First-principles data

compound  case  method  remark  EB(Co 2p3/2) − EB(substrate Co 2p3/2) [eV]  Co 2p3/2 CLS in the initial-state approximation, relative to the substrate peak [eV]  final-state contribution to the Co 2p3/2 core-level shift relative to the substrate peak [eV]
clean Co(0001)  surface Co atom (bonded to H and 9 Co, and to P of the adsorbate; 0.1 Å above the adsorbate-free surface's top heavy atom) beside intact adsorbed PH3, coverage 1.19 per nm²  r2SCAN ΔSCF on r2SCAN+rVV10 geometries  its lab check passed, but had no case like this; at best metastable, as a reacted form is lower; about the mean of a spin-split line  0.01  -0.24  0.25